DFT results

LAK with a full core hole on r2SCAN geometries run on a-InGaZnO₄ cooled at a rate of 270 × 10¹² K/s, O atom (neighbours Ga at 1.87 Å (which has 3 O), Zn at 2.04 Å (4 O), In at 2.18 Å (5 O), In at 2.29 Å (6 O); 3.25 Å from the defect) at an O vacancy (charge 0; the missing O was bonded to 1 In and 2 Ga; nearest metals Ga at 1.7 Å, In at 2.0 Å, Ga at 2.1 Å, Ga at 3.0 Å and Zn at 3.3 Å), convolved with a 1 eV broadening function, energies calibrated on the observed peak of ZnO (remark: not checked against measurements; a learned potential made the glass) finished: O K-edge absorption cross section at the 1st of 3 peaks = 0.64 Mb, O K-edge XAS intensity at the top of peak 2 of 3 (as a cross section) = 0.85 Mb, maximum cross-section of the 3rd of 3 peaks in the O K-edge absorption spectrum = 0.86 Mb
LAK with a full core hole on r2SCAN geometries run on glassy Ga₂O₃, O atom (neighbours Ga at 1.90 Å (which has 4 O), Ga at 1.93 Å (5 O), Ga at 1.93 Å (4 O)), quenched sample no. 2, free of defects, convolved with a 1 eV broadening function, energies calibrated on the observed peak of ZnO (remark: not checked against measurements; a learned potential made the glass) finished: O K-edge absorption cross section at the 1st of 4 peaks = 1.40 Mb, O K-edge XAS intensity at the top of peak 2 of 4 (as a cross section) = 1.07 Mb, maximum cross-section of the 3rd of 4 peaks in the O K-edge absorption spectrum = 0.75 Mb, cross section at the 4th of 4 maxima in the O K-edge XANES = 0.39 Mb